Calculated properties

r²SCAN+rVV10 predicts that In₄IBr₃ in Cmmm has a ⟨q_Bader⟩(In) of 0.69 e, a ⟨q_Bader⟩(I) of -0.62 e and a ⟨q_Bader⟩(Br) of -0.72 e. HSE06 predicts that CsYNiCl₆ in P312 has a calculated bandgap of 4.66 eV. r2SCAN gives AgZnAlF₆ in P-31c a mn* parallel to the (001) plane of 0.54 mₑ and an electron effective mass along [001] of 0.56 mₑ. r2SCAN gives NaPdInF₆ in P-31c an on-site magnetic moment m_Pd of 1.43 Bohr magnetons and an on-site magnetic moment m_F of 0.07 Bohr magnetons. r2SCAN predicts that LuPtAl in Pnma has a DOS at the Fermi level (SOC included) of 0.39 per eV per atom and a SOC-corrected cohesive energy of 5.56 eV per atom. r2SCAN predicts that ZrCo₃ in R-3m has a density of states at the Fermi level of 1.05 per eV per atom. r2SCAN gives Zr₂Ru₅AlSi₂ in P4/mbm a Re(ε) at 633 nm of 13 and an imaginary permittivity ε″ at 633 nm of 24. r2SCAN predicts that BaGeRuO₅ in C2/c has a largest on-site spin moment (sphere-integrated) of 0.80 Bohr magnetons and an energy of the lowest competing magnetic order relative to the lowest altermagnetic order of -1.8 meV per magnetic atom. r2SCAN predicts that Ba₂YSnO₆ in Fm-3m has an on-site magnetic moment m_O of 0.17 Bohr magnetons. r2SCAN predicts that KCuO in I4/mmm has a ⟨q_Bader⟩(K) of 0.81 e, a ⟨q_Bader⟩(Cu) of 0.42 e and a ⟨q_Bader⟩(O) of -1.23 e. r2SCAN gives V₅Fe₃ in P4/mmm a Re(ε) at 633 nm of 1.4 and an imaginary permittivity ε″ at 633 nm of 27. r²SCAN+rVV10 gives rock-salt BaSe in Fm-3m an energy above the convex hull of 0.0 meV/atom, a cohesive energy of 4.86 eV per atom and a ρ_calc of 4.98 g/cm^3. Experiment gives it a cohesive energy of 4.15 eV per atom (heats of formation) and a density of 5.02 g/cm³ (cubic, 298 K). r²SCAN+rVV10 gives Cu₂InAlTe₄ in I-42m a modulus of elasticity in shear of 24.0 GPa, an E of 63.0 GPa, a Poisson ratio (ν) of 0.31, a ρ_calc of 5.70 g/cm^3, a bulk modulus B of 55.7 GPa and an elastic anisotropy index Aᵁ of 0.77. r²SCAN+rVV10 shifted to the HSE06 gap gives TlHg3Cl7 in C2/m a n∞ of 2.01, a high-frequency relative permittivity of 4.04, a n(589 nm) of 2.07, a birefringence in the long-wavelength limit of 0.273, an optical birefringence at 589 nm of 0.303 and a Vd of 23. r2SCAN predicts that PdAg₂Zn₉ in P-1 has a Pd–Zn nearest-neighbor distance of 2.64 Å, a dNN(Zn–Zn) of 2.66 Å and an Ag–Zn nearest-neighbor distance of 2.70 Å. r²SCAN shifted to the HSE06 gap gives BaTi3Nb4O17 in Cmcm a direct optical absorption onset E_onset at 1 μm⁻¹ of 4.25 eV, a calculated absorption edge offset above Eg of 0.41 eV, a direct optical absorption onset E_onset at 10 μm⁻¹ of 4.56 eV, an α at 589 nm (direct transitions only) of 0.00 per μm and an ideal solar conversion efficiency of a 0.5 micron thick PV cell without phonon-assisted absorption of 0.0 %.